First-principles data

At the BLYP level, Ni$_5$Ir (Cmmm, #65) shows an electronic DOS in a window of about ±0.2 eV centered on the Fermi energy of 1.637 states/eV per atom, a spin polarization P close to the Fermi level of -37.30 % and a maximum site-projected spin moment of 0.599 μB.